First-principles data

* gas-phase dissociation SiMe2(OSiMe3)2 → (CH3)2SiOSi(CH3)2OSi(CH3)3 + CH3, parent molecule: octamethyltrisiloxane: ωB97M-V//ωB97X-D3(BJ) (remark: not checked against measurements) bond dissociation energy D_0 4.10 eV